{"formula": "YTaSi₂", "sg": "Pmc2₁", "xc": "DFT (LDA)", "electronic DOS in a window of about ±0.4 eV centered on the Fermi energy [states/eV per atom]": 0.344}
{"formula": "BaSrZnMoO₆", "sg": "R3̄m", "case": "2 + 2 superlattice", "xc": "revPBE", "remark": "doubtful", "directional harmonic mean hole mass ⟨1/mh*⟩⁻¹ [m₀]": 0.715}
{"formula": "GeSc₂Se₂Te₂", "case": "free-standing 2D crystal, two layers, parallel, Se over Ge", "xc": "DFT (LDA)", "bilayer E_bind per unit area [J m⁻²]": 0.206}
{"formula": "hexagonal CdTe", "measured": "density 5.9 g/cm³ (wurtzite, 300 K), a = 4.57, c = 7.47 Å (wurtzite, 298 K)", "xc": "DFT (PBE)", "crystal density [g/cc]": 5.492, "average nearest-neighbor distance ⟨dNN⟩ [Å]": 2.866, "lattice parameter along the a axis [Å]": 4.676, "c-axis length [Å]": 7.665, "mean interatomic distance between cadmium and its 4 nearest neighbouring atoms [Å]": 2.867}
{"formula": "ordered Mo₀.₅W₀.₅S₁.₅Se₀.₅", "sg": "P3m1", "case": "1 + 1 superlattice", "xc": "PBE+D3(BJ)", "average volume per atom [Å³/atom]": 17.9}
{"formula": "GaTe", "case": "free-standing 2D crystal, two layers, parallel, Te over Te", "xc": "PBE+D3(BJ)", "electron affinity (EA) [eV]": 3.93}
{"formula": "ordered Hf₀.₅Ti₀.₅GeSi", "sg": "F222", "case": "1 + 1 superlattice", "xc": "revPBE", "computed Eg [eV]": 0.00}
{"formula": "GaBPSb", "sg": "P3m1", "xc": "HSE06@PBE", "computed Eg [eV]": 1.25}
{"formula": "GeSe", "case": "free-standing 2D crystal, two layers, parallel, Ge over Ge", "xc": "DFT (r2SCAN)", "computed Eg [eV]": 1.41}
{"formula": "VMoN2", "sg": "P-6m2", "xc": "PW91", "electronic DOS in a window of about ±0.4 eV centered on the Fermi energy [states/eV per atom]": 0.435}
{"formula": "Y₂Ag₂MgSn", "sg": "P3m1", "case": "1 + 1 superlattice", "xc": "PET-MAD-S 1.6 (machine-learned potential)", "E_f [eV per atom]": -0.42}
{"formula": "Ta2AsP", "sg": "Imm2", "xc": "MACE-MPA-0 (machine-learned potential)", "compression modulus [GPa]": 202}
{"formula": "ordered Ba₀.₅Sr₀.₅TiO₃", "sg": "Pmm2", "case": "2 + 2 superlattice", "xc": "MACE-MPA-0 (machine-learned potential)", "average volume per atom [Å³/atom]": 12.9}
{"formula": "Ta4Si3Ge", "sg": "Pmmm", "xc": "PET-MAD-S 1.6 (machine-learned potential)", "Hill shear modulus [GPa]": 89.07, "Young's modulus E in the Hill approximation [GPa]": 227.9, "highest zone-center phonon frequency of the computed cell [cm^-1]": 426.2}
{"formula": "MgSn2I3Br3", "sg": "P31m", "case": "1 + 1 superlattice", "xc": "DFT (LDA)", "average volume per atom [Å³/atom]": 32.9}
{"formula": "InTe", "case": "free-standing 2D crystal, two layers, turned 180°, Te over Te", "xc": "PBE+D3(BJ)", "bilayer E_bind per unit area [J m⁻²]": 0.176}